{"compound": "triuranium octaoxide", "space_group": "Cmmm", "method": "PBEsol", "remark": "doubtful", "density of states N(E) averaged over approximately E_F ± 0.4 eV [states/eV per atom]": 0.905, "near-E_F spin polarization [%]": 70.02}
{"compound": "Ta3AgAu", "space_group": "Cm", "method": "r2SCAN", "density of states N(E) averaged over approximately E_F ± 0.4 eV [states/eV per atom]": 0.557, "energy difference ΔE with respect to the I4mm ordered configuration [meV per atom]": -1.309}
{"compound": "Sn6Pb5Si5", "space_group": "P3m1", "system": "on the lattice of Sn6Ge5Si5", "method": "HSE06", "density of states N(E) averaged over approximately E_F ± 0.4 eV [states/eV per atom]": 0.147}
{"compound": "SrCa2Pt9", "space_group": "R-3m", "method": "PBEsol", "density of states N(E) averaged over approximately E_F ± 0.4 eV [states/eV per atom]": 0.578}
{"compound": "BaHg2", "space_group": "Imma", "method": "HSE06", "density of states N(E) averaged over approximately E_F ± 0.4 eV [states/eV per atom]": 0.560}
{"compound": "Sc6Zn6SnPb2", "space_group": "C2/m", "method": "TM", "density of states N(E) averaged over approximately E_F ± 0.4 eV [states/eV per atom]": 0.721}
{"compound": "Ti2CrCN2", "space_group": "Fmm2", "system": "at 4 GPa", "method": "PBEsol", "density of states N(E) averaged over approximately E_F ± 0.4 eV [states/eV per atom]": 0.346, "max. atomic spin moment m_s [μ_B]": 1.826}
{"compound": "pyrite-type silicon diphosphide", "method": "PBEsol", "density of states N(E) averaged over approximately E_F ± 0.4 eV [states/eV per atom]": 0.130}
{"compound": "Ag13In3", "space_group": "Amm2", "system": "+1% uniaxial strain along [100]", "method": "r2SCAN+SOC", "density of states N(E) averaged over approximately E_F ± 0.4 eV [states/eV per atom]": 0.283}
{"compound": "Pu3Al", "space_group": "P4mm", "system": "+1.2% biaxial strain in the (001) plane", "method": "GAM", "density of states N(E) averaged over approximately E_F ± 0.4 eV [states/eV per atom]": 2.426, "max. atomic spin moment m_s [μ_B]": 4.913}
{"compound": "Pd2AuTe6", "space_group": "P-31m", "system": "P-31m order with 67% unlike pairs", "method": "HISS", "density of states N(E) averaged over approximately E_F ± 0.4 eV [states/eV per atom]": 0.410}
{"compound": "NbCo2Ag", "space_group": "Fm-3m", "method": "rMS-RPBEl", "density of states N(E) averaged over approximately E_F ± 0.4 eV [states/eV per atom]": 0.637}
{"compound": "La2RhIn8", "space_group": "P4/mmm", "system": "+1.5% shear strain between [001] and [110]", "method": "PBEsol", "density of states N(E) averaged over approximately E_F ± 0.4 eV [states/eV per atom]": 0.416, "strain energy [meV per atom]": 0.666, "stress in shear [GPa]": 0.584}
{"compound": "Ni4Au3", "space_group": "I4/mmm", "system": "spins ferromagnetic", "method": "r2SCAN+rVV10", "density of states N(E) averaged over approximately E_F ± 0.4 eV [states/eV per atom]": 0.832, "near-E_F spin polarization [%]": -62.43, "max. atomic spin moment m_s [μ_B]": 0.742}
{"compound": "Pb2Bi2S5", "space_group": "P-3m1", "method": "r2SCAN+rVV10", "density of states N(E) averaged over approximately E_F ± 0.4 eV [states/eV per atom]": 0.423}
{"compound": "Ca2LaIn9", "space_group": "I4/mmm", "system": "I4/mmm order with 67% unlike pairs", "method": "r2SCAN+SOC", "density of states N(E) averaged over approximately E_F ± 0.4 eV [states/eV per atom]": 0.492}
{"compound": "Pu4LaCo3", "space_group": "I4/mcm", "method": "PBEsol", "remark": "doubtful", "density of states N(E) averaged over approximately E_F ± 0.4 eV [states/eV per atom]": 2.795, "near-E_F spin polarization [%]": 70.04, "max. atomic spin moment m_s [μ_B]": 4.421}
{"compound": "BiAsSe", "space_group": "Pnma", "method": "HSE06", "density of states N(E) averaged over approximately E_F ± 0.4 eV [states/eV per atom]": 0.043}
{"compound": "LiMgSc8Au2Zn4", "space_group": "P2/m", "method": "N12", "density of states N(E) averaged over approximately E_F ± 0.4 eV [states/eV per atom]": 0.990}
{"compound": "cubic PuAl3", "system": "+4.5% biaxial strain in the (001) plane, other dimensions held", "method": "LDA", "density of states N(E) averaged over approximately E_F ± 0.4 eV [states/eV per atom]": 1.211, "strain energy [meV per atom]": 45.54, "average in-plane normal stress (+ tensile, − compressive) [GPa]": 7.899}
{"compound": "WIr2Co", "space_group": "I4/mmm", "system": "spins parallel", "method": "WC", "density of states N(E) averaged over approximately E_F ± 0.4 eV [states/eV per atom]": 0.848, "near-E_F spin polarization [%]": -13.93, "max. atomic spin moment m_s [μ_B]": 1.169}
{"compound": "β-Mn-type Mo3Al2C", "system": "+1.6% uniaxial strain along [111], other dimensions held", "method": "SG4", "density of states N(E) averaged over approximately E_F ± 0.4 eV [states/eV per atom]": 0.686}
{"compound": "Ca3W2N6", "space_group": "I4/mmm", "system": "+2% biaxial strain in the (001) plane", "method": "HSE06", "density of states N(E) averaged over approximately E_F ± 0.4 eV [states/eV per atom]": 0.049}
{"compound": "SnZr3Se6Te2", "space_group": "P3m1", "system": "at 4.5 GPa", "method": "vdW-DF-cx", "density of states N(E) averaged over approximately E_F ± 0.4 eV [states/eV per atom]": 0.256}